Simulation summary

formula  method  remark  result
La3Pt on amorphous SiO2  r²SCAN  a learned potential made the glass  Φ$_{m}$,eff 3.026 eV; electrode work function (WF) after interface cleavage 2.595 eV
crystalline RuTi on amorphous HfSiO4  r²SCAN  a learned potential made the glass; this method failed its lab check  Φ$_{m}$,eff 4.358 eV
Au$_{3}$Al electrode on a-Al$_{2}$O$_{3}$  r²SCAN  a learned potential made the glass; this method failed a lab check: effective work function on HfO₂  Φ$_{m}$,eff 4.346 eV
crystalline MoNbN$_{2}$ electrode on a-Al$_{2}$O$_{3}$, interfacial oxygen 2 nm⁻²  r²SCAN  a learned potential made the glass; this method failed its lab check  Φ$_{m}$,eff 4.685 eV
crystalline V$_{3}$HfC$_{4}$ electrode on a-HfSiO$_{4}$, interfacial oxygen 2 nm⁻²  r²SCAN  a learned potential made the glass; this method failed its lab check  Φ$_{m}$,eff 5.275 eV
Y$_{3}$Si electrode on a-HfO$_{2}$  r²SCAN  a learned potential made the glass; this method failed a lab check: effective work function on HfO₂  Φ$_{m}$,eff 3.291 eV
Tc$_{3}$Al electrode on a-Al$_{2}$O$_{3}$  r²SCAN  a learned potential made the glass; this method failed a lab check: effective work function on HfO₂  Φ$_{m}$,eff 4.125 eV
crystalline ScVN2 on amorphous ZrO2 with 7 O/nm² between them  r²SCAN  a learned potential made the glass; this method failed its lab check  Φ$_{m}$,eff 3.862 eV
Zn electrode on a-Al$_{2}$O$_{3}$  r²SCAN  a learned potential made the glass; this method failed a lab check: effective work function on HfO₂  Φ$_{m}$,eff 3.898 eV
Sc$_{3}$Hf electrode on a-HfSiO$_{4}$  r²SCAN  a learned potential made the glass; this method failed a lab check: effective work function on HfO₂  Φ$_{m}$,eff 3.710 eV
crystalline V3Hf on amorphous HfO2 with 7 O/nm² between them  r²SCAN  a learned potential made the glass; this method failed its lab check  Φ$_{m}$,eff 3.631 eV
largely disordered Hf3Ru on amorphous Al2O3 with 7 O/nm² between them  r²SCAN  a learned potential made the glass; this method failed its lab check  Φ$_{m}$,eff 3.604 eV
crystalline HfMoN$_{2}$ electrode on a-Al$_{2}$O$_{3}$  r²SCAN  a learned potential made the glass; this method failed its lab check  Φ$_{m}$,eff 3.382 eV
Ni$_{3}$Bi electrode on a-ZrO$_{2}$  r²SCAN  a learned potential made the glass; this method failed a lab check: effective work function on HfO₂  Φ$_{m}$,eff 4.216 eV
Nb$_{3}$Ir electrode on a-HfO$_{2}$  r²SCAN  a learned potential made the glass; this method failed a lab check: effective work function on HfO₂  Φ$_{m}$,eff 3.784 eV
crystalline HfTiC2 on amorphous HfO2  r²SCAN  a learned potential made the glass; this method failed its lab check  Φ$_{m}$,eff 4.673 eV